DFT results

PtAg2In (space group I-4m2) by HSEsol+SOC => theoretical band gap 0.0 eV
NbTa2Ru3 (space group Cmmm) by r2SCAN+rVV10 => theoretical band gap 0.0 eV
BaBi2S4 (space group R-3m), on the lattice of SrBi2S4 by r2SCAN+rVV10+SOC => theoretical band gap 0.5 eV
AgAlIn2 (space group Amm2) by HSE => theoretical band gap 0.0 eV
HfZrTi4 (space group Immm) by OFR2 => theoretical band gap 0.0 eV
Ir6Zn3ZrAl2 (space group Immm), biaxial ε∥ = -1.5%, (100) plane by HISS => theoretical band gap 0.0 eV
Rb3MoO3F3 (space group R3) by DFT-LDA => theoretical band gap 4.2 eV
Fr3OBr (space group P63/mmc) by HISS => theoretical band gap 2.8 eV
inverse spinel magnesium orthotitanate (space group Imma) by HSE => theoretical band gap 4.4 eV
Sc3Y2N5 (space group I4/mmm) by B3PW91 => theoretical band gap 1.3 eV
VReAs (space group P4/nmm) by DFT-LDA => theoretical band gap 0.0 eV
AlB2-type titanium diboride (space group P6/mmm), biaxial ε∥ = +1.2%, (10-10) plane by rSCAN => theoretical band gap 0.0 eV; vs lab value: unstrained TiB2 (P6/mmm): band gap 0 eV (a metal, no gap)